First-principles data

La2MgO6Ti (space group C2/m) / DD-RSH-CAM / computed smallest direct gap 6.301 eV
Cu3Se3TeV (space group R3m), in the Cu3NbSe3Te lattice / DD-RSH-CAM / computed smallest direct gap 1.994 eV
F2HTl (space group R-3m) / vdW-DF3-opt2 / computed smallest direct gap 4.204 eV
4H-S2Sn, +3% (0001) biaxial strain / DD-RSH-CAM / computed smallest direct gap 2.303 eV [expt.: unstrained S2Sn (CdI2 type, P-3m1): smallest direct gap 2.88 eV (single crystal, forbidden direct transitions, optical absorption)]
Cu2CdTiSTe3 (space group Cm) / LDA / computed smallest direct gap 0.404 eV
Cl6InSb (space group P312) / HSE06+D3 / computed smallest direct gap 4.060 eV
CaAgSbO4 (space group I-4) / B1WC / computed smallest direct gap 2.636 eV
ordered ZnSn0.5Ge0.5As2 (space group I-4) / r²SCANh+SOC / computed smallest direct gap 0.826 eV
ordered Cd0.5Zn0.5In2O4 (space group R3m) / HSE06 / computed smallest direct gap 2.112 eV
BeCd3S3Se (space group P3m1), at 1 GPa / SG4 / computed smallest direct gap 0.959 eV
CuLiSb2Sr2 (space group P-6m2), in the LiSr2CuAs2 lattice / HSE06 / computed smallest direct gap 0.951 eV
BaBr6Ca2 (space group P-31m), -1.2% uniaxial strain parallel to [0001] / DD-RSH-CAM / computed smallest direct gap 7.581 eV
PbS2Sn (space group Pmmn), in the PbSnSe2 lattice / HSE06 / computed smallest direct gap 0.864 eV
ordered Ta0.25Nb0.75NO (space group Cm) / HSE06 / computed smallest direct gap 3.126 eV
CdO4SnZn (space group Imma) / HSE06 / computed smallest direct gap 2.191 eV
Na2PtSe2 (space group Cmc21), -1.2% uniaxial strain along [010] / MN12-SX / computed smallest direct gap 2.514 eV
Ag2GeHgS3Te (space group Cm), +3% (001) biaxial strain / HSE06 / computed smallest direct gap 0.818 eV / strain energy Es 6.596 meV/atom / average in-plane stress (σxx + σyy)/2 (tensile > 0) 1.400 GPa
Si2CSn (space group Fmm2), +2.4% biaxial strain in the (001) plane / HSE06 / computed smallest direct gap 0.353 eV
KLaO6Ti2 (space group C2/m), -2% uniaxial strain parallel to [010] / LDA / computed smallest direct gap 3.321 eV
CaO8P2Zr (space group P-3m1) / PBEsol / computed smallest direct gap 3.586 eV
GePb3S4 (space group R-3m), in the Pb3SnS4 lattice / HSEsol+SOC / computed smallest direct gap 0.421 eV
BiRbSTe (space group R3m), in the CsBiSTe lattice / HSE06 / computed smallest direct gap 2.003 eV
tetragonal S2Si, +0.8% (001) biaxial strain / HSE06 / computed smallest direct gap 4.391 eV
Ag2HgS4Si (space group I-42m) / r2SCAN / computed smallest direct gap 0.979 eV